First-principles data

Q: What does r2SCAN + spin-orbit coupling give for LaFeRu (No. 74)?
A: The orbital moments (spins along a, Ru) is 0.006 μB and the orbital moments (spins along [0 1 −0.56], Ru) is 0.022 μB.

Task: estimate the r2SCAN + spin-orbit coupling result for Mg4MnPt5 (No. 123).
Answer: orbital moments (spins along c, Mn) 0.027 μB and orbital moments (spins along a, Mn) 0.015 μB

Task: estimate the r2SCAN + spin-orbit coupling result for Na2FeTeO6 (No. 146).
Answer: orbital moments (spins along [−0.01 1 −0.26], Fe) 0.002 μB and orbital moments (spins along [0.47 1 0.32], Fe) 0.015 μB

Task: estimate the r2SCAN + spin-orbit coupling result for FePd9Al2 (No. 123).
Answer: orbital moments (spins along c, Fe) 0.057 μB and orbital moments (spins along a, Fe) 0.057 μB

Q: What does r2SCAN + spin-orbit coupling give for VNiPt4 (No. 65)?
A: The orbital moments (spins along c, V) is 0.018 μB, the orbital moments (spins along c, Ni) is -0.012 μB, the orbital moments (spins along a, V) is 0.009 μB and the orbital moments (spins along a, Ni) is -0.012 μB.

Q: What does r2SCAN + spin-orbit coupling give for CoIrZnGe (No. 216)?
A: The orbital moments (spins along c, Co) is 0.008 μB, the orbital moments (spins along c, Ir) is 0.010 μB, the orbital moments (spins along a, Co) is 0.039 μB and the orbital moments (spins along a, Ir) is 0.018 μB.

Q: What does r2SCAN + spin-orbit coupling give for Hf3Fe2In3 (No. 189)?
A: The orbital moments (spins along c, Hf) is -0.039 μB and the orbital moments (spins along a, Hf) is -0.037 μB.

Q: What does r2SCAN + spin-orbit coupling give for MnRhPt2 (No. 123)?
A: The orbital moments (spins along c, Mn) is 0.027 μB and the orbital moments (spins along a, Mn) is 0.034 μB.

Task: estimate the r2SCAN + spin-orbit coupling result for Cu4NiSe4 (No. 121).
Answer: orbital moments (spins along [0 −0.10 1], Ni) 0.103 μB

Task: estimate the r2SCAN + spin-orbit coupling result for CrCo7 (No. 187).
Answer: orbital moments (spins along a, Cr) -0.002 μB

Task: estimate the r2SCAN + spin-orbit coupling result for AgFe(CO3)2 (R-3).
Answer: orbital moments (spins along b, Fe) 0.019 μB and orbital moments (spins along [0.82 0.42 1], Fe) 0.019 μB

Task: estimate the r2SCAN + spin-orbit coupling result for La2FeRhSi2 (No. 115).
Answer: orbital moments (spins along c, Fe) 0.036 μB and orbital moments (spins along a, Fe) 0.065 μB

Q: What does r2SCAN + spin-orbit coupling give for TaV2Au2 (No. 139)?
A: The orbital moments (spins along [1 −1 0], V) is -0.067 μB and the orbital moments (spins along [1 −1 0], Au) is 0.007 μB.

Task: estimate the r2SCAN + spin-orbit coupling result for MoCrIr2 (I4/mmm).
Answer: orbital moments (spins along c, Mo) 0.002 μB

Task: estimate the r2SCAN + spin-orbit coupling result for TiTaMnFe (P4mm).
Answer: orbital moments (spins along [110], Mn) -0.002 μB and orbital moments (spins along [110], Fe) 0.013 μB

Task: estimate the r2SCAN + spin-orbit coupling result for Fe3AlC (No. 166).
Answer: orbital moments (spins along c, Fe) 0.059 μB, orbital moments (spins along c, Al) -0.003 μB and orbital moments (spins along a, Al) 0.001 μB

Task: estimate the r2SCAN + spin-orbit coupling result for CrNiPdPt (No. 119).
Answer: orbital moments (spins along c, Cr) 0.020 μB, orbital moments (spins along [1 −1 0], Cr) 0.031 μB and orbital moments (spins along [1 −1 0], Ni) 0.043 μB

Task: estimate the r2SCAN + spin-orbit coupling result for FeRhIr (P3m1).
Answer: orbital moments (spins along c, Rh) 0.024 μB, orbital moments (spins along c, Ir) -0.007 μB, orbital moments (spins along a, Fe) 0.075 μB, orbital moments (spins along a, Rh) 0.018 μB and orbital moments (spins along a, Ir) -0.007 μB